First-principles data

In$_2$ScS$_4$ in No. 74 by SOGGA (remark: doubtful: it includes the strain energy of another functional's geometry) → heat of formation -0.96 eV per atom
alpha-Sn$_4$Ir by HSE → heat of formation -0.24 eV per atom
Fr$_2$AsOF$_5$ in No. 107 by LDA → heat of formation -2.53 eV per atom
Pb$_3$GaPd$_2$ in No. 42 by r²SCAN → heat of formation -0.21 eV per atom